DFT results

PBEsol + non-self-consistent spin-orbit coupling on rescaled r2SCAN geometries predicts that a free-standing 1.09 nm thick (112) film of NbP [I41md] (10 atomic layers, unlike faces with the top one Nb-terminated, with 3.4 F atoms/nm² adsorbed in an ordered layer on the top face, 300 K, current along [1-10]) (remark: not checked against measurements; functionals differ widely on its moments) has a ballistic electrical conductance per unit width with a rigid -0.2 eV shift of the Fermi level of 1.89 G₀/nm, a ballistic electrical conductance per unit width with a rigid -0.1 eV shift of the Fermi level of 2.37 G₀/nm, a ballistic electrical conductance per unit width with a rigid +0.1 eV shift of the Fermi level of 3.69 G₀/nm and a ballistic electrical conductance per unit width with a rigid +0.2 eV shift of the Fermi level of 3.93 G₀/nm.